Calculated properties

crystal	space group	case	theory	remark	result
N₈Sn₅Zr	R3̄m, #166	-	hybrid DFT (HSE06)	-	calculated band gap 1.8 eV
Ga₂LaSc	P4/mmm, #123	+0.5% uniaxial strain parallel to [001]	DFT-PBEsol	-	density of states within about 0.2 eV of the Fermi level 0.597 states/eV per atom; mean Fermi velocity 3.725 10⁵ m/s; energy relative to the unstrained cell 0.129 meV/atom; uniaxial stress, positive in tension 0.412 GPa
D03 Fe₃Ga	-	external pressure of 2 GPa	hybrid DFT (HSE06)	without LO-TO splitting	highest zone-center phonon 272 cm⁻¹
ordered SrCuSi₀.₅Ge₀.₅	P6̄m2, #187	-	DFT-PBEsol	without LO-TO splitting	highest zone-center phonon 297 cm⁻¹